First-principles data

According to DFT (PBEsol), UFe2Si2 in I4/mmm has a density of states N(E) averaged over approximately EF ± 0.2 eV of 0.800 states/eV per atom, a spin polarisation in the vicinity of the Fermi level of -9.44 % and a largest local magnetic moment (spin contribution) of 0.418 Bohr magnetons. According to AM05, BaAgCuSb2 in P4/nmm has a density of states N(E) averaged over approximately EF ± 0.2 eV of 0.363 states/eV per atom. According to r2SCAN meta-GGA, Ba2Zn2Sn in C2/c (at the lattice parameters of Ba2Au2Sn) has a density of states N(E) averaged over approximately EF ± 0.2 eV of 0.654 states/eV per atom. According to PBEsol+SOC, W2CoB2 in P4/mbm has a density of states N(E) averaged over approximately EF ± 0.2 eV of 0.647 states/eV per atom. According to DFT (PBEsol), TiCrAs2 in Pmc21 (at the lattice parameters of TiMoAs2) has a density of states N(E) averaged over approximately EF ± 0.2 eV of 0.663 states/eV per atom. According to DFT (PBEsol), Mn6Bi2P in P-62m (no spin) has a density of states N(E) averaged over approximately EF ± 0.2 eV of 2.296 states/eV per atom and a total energy relative to the ferromagnetically initialized calculation of 476.6 meV per Mn atom. According to r2SCAN+D3(BJ), CaAuAs in P-6m2 ([1-100] axis strained by +2.4%, remaining dimensions unchanged) has a density of states N(E) averaged over approximately EF ± 0.2 eV of 0.220 states/eV per atom and a mean Fermi velocity ⟨vF⟩ of 4.127 10⁵ m/s. According to optB86b-vdW, Ba2Ag4CuGe3 in P-4m2 (remark: doubtful) has a density of states N(E) averaged over approximately EF ± 0.2 eV of 0.442 states/eV per atom. According to r2SCAN meta-GGA, GaB3P2Sb2 in Amm2 has a density of states N(E) averaged over approximately EF ± 0.2 eV of 0.114 states/eV per atom. According to r2SCAN meta-GGA, TiNbCo2Si4 in P-4m2 (remark: doubtful: the average over energy may be far from the value at the Fermi level itself, and can even change the other way) has a density of states N(E) averaged over approximately EF ± 0.2 eV of 0.668 states/eV per atom. According to DFT-LDA, Mo4Ru3Ni3 in P3m1 has a density of states N(E) averaged over approximately EF ± 0.2 eV of 1.233 states/eV per atom. At the DFT (PBEsol) level, MnCo2Sn in Fm-3m (+2% strain applied along the [110] axis) shows a density of states N(E) averaged over approximately EF ± 0.2 eV of 0.335 states/eV per atom, a mean Fermi velocity ⟨vF⟩ of 5.276 10⁵ m/s, a spin polarisation in the vicinity of the Fermi level of 79.82 %, a largest local magnetic moment (spin contribution) of 3.141 Bohr magnetons, an E_MCA (positive: easy axis, negative: easy plane) of 0.009 meV/atom and a magnetocrystalline anisotropy energy per unit volume (positive values favor an easy axis) of 0.108 MJ/m³. In the lab, unstrained MnCo2Sn (L2_1, Fm-3m) shows an ordered moment of 3.6 μB (for Mn).